DFT results

CuAuZn (I4mm, tetragonal) by r2SCAN => CIELAB lightness L* 91, redness (a*) -2, CIE 1976 b* coordinate 25, colour coordinate C* (CIELAB) 25
Ag2Sc2NpSe6 (C2/m) by r2SCAN+rVV10 => volume 24.4 Å3/atom